crystal	space group	case	functional	remark	result	measured
Ag2Te2Se	R-3m	neutral vacancy on the Te sublattice (VTe), Te-rich limit	r2SCAN+rVV10	-	formation enthalpy 0.80 eV	-
Ti3GaC2	P63/mmc	face: (0 0 1), rich: Ga	r²SCAN	-	γ_(001) (most stable termination, Ga-rich limit) 1.32 J/m2; Φ of the (001) surface (lowest-energy termination, Ga-rich limit) 4.53 eV	-
Rb3InSb2	Ibam	-	r2SCAN+rVV10	-	magnetic moment per atom 0.00 μB per atom	-
TaAu2	Immm	-	r²SCAN	-	modulus of rigidity (G) 68 GPa; modulus of elasticity 185 GPa	-
Cu3Au-type Mn3Sb (100)	-	-	r²SCAN	-	specific surface energy 1.08 J/m2	-
Ba3Al2Sn2	Immm	-	r²SCAN	-	formation energy per atom -0.64 eV/atom	-
spinel magnesium chromite	-	-	r²SCAN	-	formation energy per atom -2.64 eV/atom	formation enthalpy -418.54 kcal/mol (298 K)
Sc4Bi3	I-43d	-	r²SCAN	-	incompressibility 67 GPa	-
Ba3V2O8	R-3m	-	HSE	-	theoretical energy band gap 5.49 eV	optical gap 4.0 eV (rhombohedral, fundamental absorption boundary, optical absorption)
Zr2Be2In (10-11)	P-3m1	-	r²SCAN	perhaps lowered by a distortion	specific surface energy 0.20 J/m2	-
perovskite yttrium scandate	-	-	r2SCAN+rVV10	-	magnetic moment per atom 0.00 μB per atom	-
Fe3Co4Al	P4/mmm	(001) surface	r²SCAN	-	specific surface energy 2.78 J/m2	-